Mo₂Sb₂O₁₁ (No. 166), electrons | r2SCAN+SOC | Seebeck coefficient (1e+18 cm⁻³ doping, 900 K) -707 μV K⁻¹ | Seebeck coefficient (1e+19 cm⁻³ doping, 900 K) -509 μV K⁻¹ | Seebeck coefficient (1e+20 cm⁻³ doping, 900 K) -314 μV K⁻¹ | Seebeck coefficient (1e+21 cm⁻³ doping, 900 K) -141 μV K⁻¹
Ba2OSe (P4/nmm), electrons | HSE06+SOC | Seebeck coefficient (1e+18 cm⁻³ doping, 900 K) -549 μV K⁻¹ | Seebeck coefficient (1e+19 cm⁻³ doping, 900 K) -353 μV K⁻¹ | Seebeck coefficient (1e+20 cm⁻³ doping, 900 K) -168 μV K⁻¹
Na2CS3 (C2/c), electrons | r2SCAN+SOC | Seebeck coefficient (1e+18 cm⁻³ doping, 900 K) -689 μV K⁻¹ | Seebeck coefficient (1e+19 cm⁻³ doping, 900 K) -494 μV K⁻¹ | Seebeck coefficient (1e+20 cm⁻³ doping, 900 K) -297 μV K⁻¹ | Seebeck coefficient (1e+21 cm⁻³ doping, 900 K) -117 μV K⁻¹
Ag2MgScF7 (Imm2), holes | r2SCAN+SOC (remark: The holes are so heavy that they may hop rather than move in bands, which the calculation assumes) | Seebeck coefficient (1e+18 cm⁻³ doping, 900 K) 832 μV K⁻¹ | Seebeck coefficient (1e+19 cm⁻³ doping, 900 K) 633 μV K⁻¹ | Seebeck coefficient (1e+20 cm⁻³ doping, 900 K) 435 μV K⁻¹ | Seebeck coefficient (1e+21 cm⁻³ doping, 900 K) 233 μV K⁻¹
HgCd₂Se₂S (No. 36), holes | HSE06+SOC | Seebeck coefficient (1e+18 cm⁻³ doping, 900 K) 669 μV K⁻¹ | Seebeck coefficient (1e+19 cm⁻³ doping, 900 K) 478 μV K⁻¹ | Seebeck coefficient (1e+20 cm⁻³ doping, 900 K) 285 μV K⁻¹ | Seebeck coefficient (1e+21 cm⁻³ doping, 900 K) 129 μV K⁻¹
Pr(OH)3 (P63/m), electrons | DFT-HSE06 | Seebeck coefficient (1e+18 cm⁻³ doping, 900 K) -567 μV K⁻¹ | Seebeck coefficient (1e+19 cm⁻³ doping, 900 K) -370 μV K⁻¹ | Seebeck coefficient (1e+20 cm⁻³ doping, 900 K) -184 μV K⁻¹ | Seebeck coefficient (1e+21 cm⁻³ doping, 900 K) -52 μV K⁻¹
alpha-AgAlO₂, electrons | HSE06+SOC | Seebeck coefficient (1e+18 cm⁻³ doping, 900 K) -590 μV K⁻¹ | Seebeck coefficient (1e+19 cm⁻³ doping, 900 K) -392 μV K⁻¹ | Seebeck coefficient (1e+20 cm⁻³ doping, 900 K) -205 μV K⁻¹ | Seebeck coefficient (1e+21 cm⁻³ doping, 900 K) -72 μV K⁻¹
BaTiGeO₅ (No. 15), holes | HSE06+SOC | Seebeck coefficient (1e+18 cm⁻³ doping, 900 K) 872 μV K⁻¹ | Seebeck coefficient (1e+19 cm⁻³ doping, 900 K) 674 μV K⁻¹ | Seebeck coefficient (1e+20 cm⁻³ doping, 900 K) 475 μV K⁻¹ | Seebeck coefficient (1e+21 cm⁻³ doping, 900 K) 277 μV K⁻¹
Nb3Ru5B2 (P4/mbm), electrons | r2SCAN+SOC (remark: The undoped crystal's own electrons and holes change the coefficient by 10 μV/K or more up to 10²¹ per cm³ at 300 K, up to 10²¹ at 600 K and up to 10²¹ at 900 K, and the second set's often at heavier doping and lower temperature too. Those values, of which some even have their sign reversed, hang on the overlap, and on giving electrons and holes the same relaxation time. r2SCAN can close a real gap) | Seebeck coefficient (1e+18 cm⁻³ doping, 900 K) 5 μV K⁻¹ | Seebeck coefficient (1e+19 cm⁻³ doping, 900 K) 5 μV K⁻¹ | Seebeck coefficient (1e+20 cm⁻³ doping, 900 K) 4 μV K⁻¹ | Seebeck coefficient (1e+21 cm⁻³ doping, 900 K) -1 μV K⁻¹
LuTa₃O₉ (No. 11), electrons | HSE06+SOC | Seebeck coefficient (1e+18 cm⁻³ doping, 900 K) -741 μV K⁻¹ | Seebeck coefficient (1e+19 cm⁻³ doping, 900 K) -543 μV K⁻¹ | Seebeck coefficient (1e+20 cm⁻³ doping, 900 K) -346 μV K⁻¹ | Seebeck coefficient (1e+21 cm⁻³ doping, 900 K) -159 μV K⁻¹
Ba2Sr(AsO4)2 (R-3m), electrons | HSE06+SOC | Seebeck coefficient (1e+18 cm⁻³ doping, 900 K) -522 μV K⁻¹ | Seebeck coefficient (1e+19 cm⁻³ doping, 900 K) -326 μV K⁻¹ | Seebeck coefficient (1e+20 cm⁻³ doping, 900 K) -146 μV K⁻¹
Al₂CTe (No. 122), holes | HSE06+SOC | Seebeck coefficient (1e+18 cm⁻³ doping, 900 K) 751 μV K⁻¹ | Seebeck coefficient (1e+19 cm⁻³ doping, 900 K) 557 μV K⁻¹ | Seebeck coefficient (1e+20 cm⁻³ doping, 900 K) 360 μV K⁻¹ | Seebeck coefficient (1e+21 cm⁻³ doping, 900 K) 174 μV K⁻¹
2H beta-GaSe, electrons | r2SCAN+SOC | Seebeck coefficient (1e+18 cm⁻³ doping, 900 K) -688 μV K⁻¹ | Seebeck coefficient (1e+19 cm⁻³ doping, 900 K) -490 μV K⁻¹ | Seebeck coefficient (1e+20 cm⁻³ doping, 900 K) -298 μV K⁻¹ | Seebeck coefficient (1e+21 cm⁻³ doping, 900 K) -128 μV K⁻¹
Ba₄Mg(CN₂)₄F₂ (No. 14), holes | r2SCAN+SOC | Seebeck coefficient (1e+18 cm⁻³ doping, 900 K) 742 μV K⁻¹ | Seebeck coefficient (1e+19 cm⁻³ doping, 900 K) 544 μV K⁻¹ | Seebeck coefficient (1e+20 cm⁻³ doping, 900 K) 346 μV K⁻¹ | Seebeck coefficient (1e+21 cm⁻³ doping, 900 K) 151 μV K⁻¹
Be₂SnGeP₄ (No. 82), electrons | r2SCAN+SOC | Seebeck coefficient (1e+18 cm⁻³ doping, 900 K) -622 μV K⁻¹ | Seebeck coefficient (1e+19 cm⁻³ doping, 900 K) -434 μV K⁻¹ | Seebeck coefficient (1e+20 cm⁻³ doping, 900 K) -250 μV K⁻¹ | Seebeck coefficient (1e+21 cm⁻³ doping, 900 K) -124 μV K⁻¹
Ag₂SO₃ (No. 14), electrons | HSE06+SOC | Seebeck coefficient (1e+18 cm⁻³ doping, 900 K) -759 μV K⁻¹ | Seebeck coefficient (1e+19 cm⁻³ doping, 900 K) -560 μV K⁻¹ | Seebeck coefficient (1e+20 cm⁻³ doping, 900 K) -362 μV K⁻¹ | Seebeck coefficient (1e+21 cm⁻³ doping, 900 K) -162 μV K⁻¹